Simulation summary

crystal, symmetry, functional, remark, result
CaC2, R-3m, r2SCAN, -, modulus of rigidity (G) 33 GPa; E-modulus 87 GPa
trigonal C10 Cr3 Li4 Na1 O36 Sc6, P-3, r2SCAN, the magnetic order is undecided, max. atomic moment 2.30 μB; saturation magnetization 0.06 T; energy advantage of parallel spin alignment over the best alternative arrangement -143 meV per magnetic atom
monoclinic O6 Ru1 Si2, C2/c, r2SCAN, -, ΔHf -2.26 eV/atom
monoclinic Hg3 Rh2 Y2 Zn5, Pm, r2SCAN, -, ΔHf -0.44 eV/atom
tetragonal H6 Mg2 Sr1, P4/mmm, r2SCAN, -, average volume per atom 12.7 Å³ per atom
tetragonal Mo2 Si1(211) surface, I4/mcm, r2SCAN, -, γ_surf 2.45 J m-2
tetragonal Ag2 N2 Se1 Te1 Th2, P4mm, r2SCAN, -, modulus of rigidity (G) 41.1 GPa; E-modulus 105 GPa
tetragonal Au1 Ni2 Pd2, I4/mmm, r2SCAN, -, modulus of rigidity (G) 54 GPa; E-modulus 148 GPa
triclinic Ge1 O3 Pt1, P-1, r2SCAN, -, net magnetic moment μ 0.00 μB/atom
orthorhombic Cu1 Pt1 Ta1(013) surface, Pnma, r2SCAN, -, γ_surf 2.44 J m-2
ZnBe5N4, P3m1, r2SCAN, -, average volume per atom 7.5 Å³ per atom
monoclinic Cu3 O6 Y1, C2/c, r2SCAN, -, theoretical Eg^dir 0.61 eV